Computed values

Task: estimate the r2SCAN + Boltzmann transport result for Al-terminated CsCl-type NiAl(100) roughened by a compact island of about half a monolayer of its own atoms (131 Å² surface supercell) (remark: this method missed its lab check on pure metals).
Answer: 1 - p (0 for a specular surface) 0.856 and excess resistivity × film thickness per surface, thick-film limit 9.73 μΩ cm nm

Task: estimate the PBEsol + Boltzmann transport result for Mo(110) (bcc) + 3.6 at./nm² Cl (random deposition + anneal) (configurational average (2 samples), supercell area A = 112 Å²) (remark: the same calculation in r2SCAN missed its lab check).
Answer: 1 - p (0 for a specular surface) 0.531, resistivity increase due to surface scattering times film thickness, per surface, for thick films, averaged over the direction of current flow 5.44 μΩ cm nm, resistivity increase due to surface scattering times film thickness, per surface, for thick films carrying current along [001] 5.73 μΩ cm nm and resistivity increase due to surface scattering times film thickness, per surface, for thick films carrying current along [1$\bar{1}$0] 5.16 μΩ cm nm

Q: What does PBEsol + Boltzmann transport give for fcc Cu(110) covered by a random lattice gas of Cu adatoms at 0.25 monolayer coverage (configurational average (2 samples), supercell area A = 108 Å²) (remark: the same calculation in r2SCAN missed its lab check)?
A: The 1 - p (0 for a specular surface) is 0.280, the resistivity increase due to surface scattering times film thickness, per surface, for thick films, averaged over the direction of current flow is 3.67 μΩ cm nm, the resistivity increase due to surface scattering times film thickness, per surface, for thick films carrying current along [1$\bar{1}$0] is 3.06 μΩ cm nm and the resistivity increase due to surface scattering times film thickness, per surface, for thick films carrying current along [001] is 4.28 μΩ cm nm.